DFT results

Ti5Co4Al [P4/mmm] by PET-OMat-S (machine-learned potential) => arithmetic mean of the Voigt and Reuss shear moduli 50.87 GPa, Hill-averaged Young's modulus 136.3 GPa, C<sub>11</sub> 197.3 GPa, C<sub>12</sub> 98.11 GPa, C<sub>13</sub> 124.5 GPa, C<sub>33</sub> 191.2 GPa
TiRh<sub>6</sub>Ga [P4/mmm, tetragonal] by PET-OMat-S (machine-learned potential) => arithmetic mean of the Voigt and Reuss shear moduli 83.75 GPa, Hill-averaged Young's modulus 221.8 GPa, C<sub>11</sub> 352.6 GPa, C<sub>12</sub> 96.84 GPa, C<sub>13</sub> 180.0 GPa, C<sub>33</sub> 276.9 GPa
Hf4Mo3 [C2/m] by PET-OMat-S (machine-learned potential) => arithmetic mean of the Voigt and Reuss shear moduli 47.70 GPa, Hill-averaged Young's modulus 128.4 GPa, polycrystalline Poisson's ratio ν (Hill average) 0.346, longitudinal wave velocity of the polycrystalline aggregate 4.023 km/s, transverse sound velocity v<sub>t</sub> of the polycrystalline aggregate 1.952 km/s, θ<sub>D</sub>^el 244.8 K
YPdSb<sub>2</sub> [P4/nmm, tetragonal] by SevenNet-l3i5 (machine-learned potential) => arithmetic mean of the Voigt and Reuss shear moduli 22.18 GPa, Hill-averaged Young's modulus 60.34 GPa, C<sub>11</sub> 109.0 GPa, C<sub>12</sub> 48.93 GPa, C<sub>13</sub> 58.64 GPa, C<sub>33</sub> 96.37 GPa
LaY2Lu3O9 [Cm] by MACE-MPA-0 (machine-learned potential) => arithmetic mean of the Voigt and Reuss shear moduli 56.51 GPa, Hill-averaged Young's modulus 149.6 GPa, polycrystalline Poisson's ratio ν (Hill average) 0.324, longitudinal wave velocity of the polycrystalline aggregate 5.260 km/s, transverse sound velocity v<sub>t</sub> of the polycrystalline aggregate 2.686 km/s, θ<sub>D</sub>^el 372.4 K
Ga<sub>4</sub>AlN<sub>2</sub>As<sub>3</sub> [Imm2, orthorhombic] by PET-MAD-S 1.6 (machine-learned potential) => arithmetic mean of the Voigt and Reuss shear moduli 57.91 GPa, Hill-averaged Young's modulus 146.0 GPa, polycrystalline Poisson's ratio ν (Hill average) 0.261, Vickers hardness predicted by an empirical model 8.744 GPa, longitudinal wave velocity of the polycrystalline aggregate 5.774 km/s, transverse sound velocity v<sub>t</sub> of the polycrystalline aggregate 3.285 km/s
Ag2SnTiTe4 [Fmm2] by DFT (PBEsol) => arithmetic mean of the Voigt and Reuss shear moduli 5.22 GPa, Hill-averaged Young's modulus 14.85 GPa, polycrystalline Poisson's ratio ν (Hill average) 0.424, longitudinal wave velocity of the polycrystalline aggregate 2.620 km/s, transverse sound velocity v<sub>t</sub> of the polycrystalline aggregate 0.954 km/s, θ<sub>D</sub>^el 101.2 K
CoNi<sub>3</sub>Au<sub>3</sub>In<sub>3</sub> [P3m1, trigonal] by SevenNet-l3i5 (machine-learned potential) => arithmetic mean of the Voigt and Reuss shear moduli 25.25 GPa, Hill-averaged Young's modulus 70.17 GPa, C<sub>11</sub> 135.9 GPa, C<sub>12</sub> 99.04 GPa, C<sub>13</sub> 71.11 GPa, C<sub>33</sub> 200.7 GPa
Nb<sub>5</sub>Cu<sub>2</sub> [I4/mmm, tetragonal] by MACE-MPA-0 (machine-learned potential) => arithmetic mean of the Voigt and Reuss shear moduli 43.51 GPa, Hill-averaged Young's modulus 120.5 GPa, C<sub>11</sub> 230.8 GPa, C<sub>12</sub> 148.9 GPa, C<sub>13</sub> 125.0 GPa, C<sub>33</sub> 303.2 GPa
GaAlPSb [P3m1] by PET-MAD-S 1.6 (machine-learned potential) => arithmetic mean of the Voigt and Reuss shear moduli 33.71 GPa, Hill-averaged Young's modulus 85.11 GPa, C<sub>11</sub> 102.0 GPa, C<sub>12</sub> 38.30 GPa, C<sub>13</sub> 30.24 GPa, C<sub>33</sub> 138.7 GPa
Mg2ScBiO6 [R3] by DFT (PBEsol) => arithmetic mean of the Voigt and Reuss shear moduli 79.44 GPa, Hill-averaged Young's modulus 201.9 GPa, C<sub>11</sub> 263.2 GPa, C<sub>12</sub> 109.4 GPa, C<sub>13</sub> 89.36 GPa
DyCoAl<sub>2</sub> [Cmcm, orthorhombic] by PET-OMat-S (machine-learned potential) => arithmetic mean of the Voigt and Reuss shear moduli 42.37 GPa, Hill-averaged Young's modulus 109.6 GPa, polycrystalline Poisson's ratio ν (Hill average) 0.293, longitudinal wave velocity of the polycrystalline aggregate 4.725 km/s, transverse sound velocity v<sub>t</sub> of the polycrystalline aggregate 2.554 km/s, θ<sub>D</sub>^el 326.2 K
TaPt<sub>6</sub>Sb [P4/mmm, tetragonal] by MACE-MPA-0 (machine-learned potential) => arithmetic mean of the Voigt and Reuss shear moduli 26.77 GPa, Hill-averaged Young's modulus 76.95 GPa, C<sub>11</sub> 271.6 GPa, C<sub>12</sub> 189.3 GPa, C<sub>13</sub> 172.7 GPa, C<sub>33</sub> 239.9 GPa
Zr<sub>2</sub>Ta<sub>5</sub> [I4/mmm, tetragonal] by MACE-MPA-0 (machine-learned potential) => arithmetic mean of the Voigt and Reuss shear moduli 31.75 GPa, Hill-averaged Young's modulus 88.41 GPa, C<sub>11</sub> 157.8 GPa, C<sub>12</sub> 117.8 GPa, C<sub>13</sub> 123.3 GPa, C<sub>33</sub> 194.8 GPa
Y<sub>4</sub>CuAg<sub>2</sub>In [R-3m, rhombohedral] by PET-MAD-S 1.6 (machine-learned potential) => arithmetic mean of the Voigt and Reuss shear moduli 29.27 GPa, Hill-averaged Young's modulus 76.07 GPa, C<sub>11</sub> 106.0 GPa, C<sub>12</sub> 50.38 GPa, C<sub>13</sub> 37.15 GPa, C<sub>33</sub> 108.0 GPa
B<sub>4</sub>PBiSb<sub>2</sub> [Pmm2, orthorhombic] by PET-MAD-S 1.6 (machine-learned potential) => arithmetic mean of the Voigt and Reuss shear moduli 88.51 GPa, Hill-averaged Young's modulus 209.1 GPa, polycrystalline Poisson's ratio ν (Hill average) 0.181, longitudinal wave velocity of the polycrystalline aggregate 5.914 km/s, transverse sound velocity v<sub>t</sub> of the polycrystalline aggregate 3.689 km/s, θ<sub>D</sub>^el 472.4 K
KGaSiS<sub>4</sub> [I-4, tetragonal] by SevenNet-l3i5 (machine-learned potential) => arithmetic mean of the Voigt and Reuss shear moduli 11.71 GPa, Hill-averaged Young's modulus 29.91 GPa, C<sub>11</sub> 46.57 GPa, C<sub>12</sub> 13.42 GPa, C<sub>13</sub> 14.79 GPa, C<sub>33</sub> 27.83 GPa
La<sub>4</sub>ScSbSe<sub>2</sub> [P2/m, monoclinic] by SevenNet-l3i5 (machine-learned potential) (remark: doubtful: it relaxed to a cell whose proportions differ from the given one's by over 8%) => arithmetic mean of the Voigt and Reuss shear moduli 16.60 GPa, Hill-averaged Young's modulus 43.86 GPa, polycrystalline Poisson's ratio ν (Hill average) 0.321, longitudinal wave velocity of the polycrystalline aggregate 3.338 km/s, transverse sound velocity v<sub>t</sub> of the polycrystalline aggregate 1.713 km/s, θ<sub>D</sub>^el 179.3 K
NaMgAsI<sub>6</sub> [P312, trigonal] by DFT (PBEsol) => arithmetic mean of the Voigt and Reuss shear moduli 7.05 GPa, Hill-averaged Young's modulus 18.46 GPa, C<sub>11</sub> 33.82 GPa, C<sub>12</sub> 14.32 GPa, C<sub>13</sub> 8.94 GPa
Ca<sub>2</sub>Al<sub>3</sub>GaTe<sub>8</sub> [C2, monoclinic] by PET-OMAD-S (machine-learned potential) (remark: doubtful: it relaxed to a cell whose proportions differ from the given one's by over 8%) => arithmetic mean of the Voigt and Reuss shear moduli 9.63 GPa, Hill-averaged Young's modulus 25.05 GPa, polycrystalline Poisson's ratio ν (Hill average) 0.300, longitudinal wave velocity of the polycrystalline aggregate 2.695 km/s, transverse sound velocity v<sub>t</sub> of the polycrystalline aggregate 1.440 km/s, θ<sub>D</sub>^el 150.9 K
Fe<sub>2</sub>NiB<sub>2</sub> [P4/mbm, tetragonal] by DFT-LDA (remark: doubtful) => arithmetic mean of the Voigt and Reuss shear moduli 138.7 GPa, Hill-averaged Young's modulus 363.5 GPa, C<sub>11</sub> 459.7 GPa, C<sub>12</sub> 214.2 GPa, C<sub>13</sub> 282.9 GPa, C<sub>33</sub> 404.0 GPa
UPS [P4/nmm] by SevenNet-l3i5 (machine-learned potential) => arithmetic mean of the Voigt and Reuss shear moduli 54.97 GPa, Hill-averaged Young's modulus 134.4 GPa, C<sub>11</sub> 180.3 GPa, C<sub>12</sub> 68.72 GPa, C<sub>13</sub> 30.95 GPa, C<sub>33</sub> 127.4 GPa
RbAlBiH [P3m1, trigonal] by r2SCAN meta-GGA => arithmetic mean of the Voigt and Reuss shear moduli 16.22 GPa, Hill-averaged Young's modulus 39.95 GPa, C<sub>11</sub> 64.95 GPa, C<sub>12</sub> 18.87 GPa, C<sub>13</sub> 11.45 GPa
RbGaP [C2/m] by PET-MAD-S 1.6 (machine-learned potential) => arithmetic mean of the Voigt and Reuss shear moduli 21.69 GPa, Hill-averaged Young's modulus 53.17 GPa, polycrystalline Poisson's ratio ν (Hill average) 0.226, longitudinal wave velocity of the polycrystalline aggregate 3.892 km/s, transverse sound velocity v<sub>t</sub> of the polycrystalline aggregate 2.316 km/s, θ<sub>D</sub>^el 259.4 K
Co<sub>4</sub>Ga<sub>3</sub>Ge [R-3m, rhombohedral] by MACE-MPA-0 (machine-learned potential) => arithmetic mean of the Voigt and Reuss shear moduli 64.23 GPa, Hill-averaged Young's modulus 172.2 GPa, C<sub>11</sub> 283.5 GPa, C<sub>12</sub> 139.6 GPa, C<sub>13</sub> 119.6 GPa, C<sub>33</sub> 299.0 GPa
MnV<sub>5</sub>Cr<sub>2</sub> [I4/mmm, tetragonal], in the TiV<sub>5</sub>Cr<sub>2</sub> lattice by SevenNet-l3i5 (machine-learned potential) => arithmetic mean of the Voigt and Reuss shear moduli 47.50 GPa, Hill-averaged Young's modulus 128.8 GPa, C<sub>11</sub> 218.4 GPa, C<sub>12</sub> 116.5 GPa, C<sub>13</sub> 113.0 GPa, C<sub>33</sub> 223.5 GPa
BaSr<sub>4</sub>La<sub>4</sub> [I4/mmm, tetragonal] by SevenNet-l3i5 (machine-learned potential) => arithmetic mean of the Voigt and Reuss shear moduli 4.31 GPa, Hill-averaged Young's modulus 12.10 GPa, C<sub>11</sub> 28.58 GPa, C<sub>12</sub> 13.07 GPa, C<sub>13</sub> 19.54 GPa, C<sub>33</sub> 24.79 GPa
IrPb [P6<sub>3</sub>/mmc, hexagonal] by PET-MAD-S 1.6 (machine-learned potential) => arithmetic mean of the Voigt and Reuss shear moduli 43.95 GPa, Hill-averaged Young's modulus 118.3 GPa, C<sub>11</sub> 158.4 GPa, C<sub>12</sub> 117.9 GPa, C<sub>13</sub> 89.89 GPa, C<sub>33</sub> 253.0 GPa
LaCe<sub>2</sub>SnO [P4/mmm, tetragonal] by SevenNet-0 (machine-learned potential) => arithmetic mean of the Voigt and Reuss shear moduli 21.00 GPa, Hill-averaged Young's modulus 57.17 GPa, C<sub>11</sub> 122.8 GPa, C<sub>12</sub> 44.58 GPa, C<sub>13</sub> 45.45 GPa, C<sub>33</sub> 102.7 GPa
In<sub>2</sub>Al<sub>10</sub>AsP<sub>7</sub>Sb<sub>4</sub> [Cm, monoclinic] by SevenNet-0 (machine-learned potential) => arithmetic mean of the Voigt and Reuss shear moduli 22.49 GPa, Hill-averaged Young's modulus 60.20 GPa, polycrystalline Poisson's ratio ν (Hill average) 0.339, Vickers hardness predicted by an empirical model 3.396 GPa, longitudinal wave velocity of the polycrystalline aggregate 5.070 km/s, transverse sound velocity v<sub>t</sub> of the polycrystalline aggregate 2.505 km/s
Ni5AuIn9 [P31m] by PET-OMat-S (machine-learned potential) => arithmetic mean of the Voigt and Reuss shear moduli 38.84 GPa, Hill-averaged Young's modulus 101.4 GPa, C<sub>11</sub> 127.5 GPa, C<sub>12</sub> 64.49 GPa, C<sub>13</sub> 57.59 GPa, C<sub>33</sub> 173.8 GPa
monoclinic KTi2PbO6 [C2/c, No. 15] by MACE-MPA-0 (machine-learned potential) => arithmetic mean of the Voigt and Reuss shear moduli 20.87 GPa, Hill-averaged Young's modulus 56.06 GPa, polycrystalline Poisson's ratio ν (Hill average) 0.343, longitudinal wave velocity of the polycrystalline aggregate 4.445 km/s, transverse sound velocity v<sub>t</sub> of the polycrystalline aggregate 2.174 km/s, θ<sub>D</sub>^el 285.7 K